Simulation summary

CHGNet 0.3.0+D3(BJ) (machine-learned potential) predicts that a sheet of HfSn3Se6S2 (remark: doubtful: the cell and its end members may not have kept one structure) has a mixing energy relative to isostructural HfSn3Se8 and HfSn3S8 sheets of -6.220 meV per atom.
r²SCAN predicts that a 2D sheet of HfSn3Se3S5 (remark: doubtful: it includes the strain energy of another functional's geometry) has a mixing energy relative to isostructural HfSn3Se8 and HfSn3S8 sheets of 9.684 meV per atom.